Calculations on CuAu-ordered Ga2SbAs (P-4m2) with rev-vdW-DF2 yield an energy of mixing from GaSb and GaAs in the F-43m structure of 29.86 meV/atom.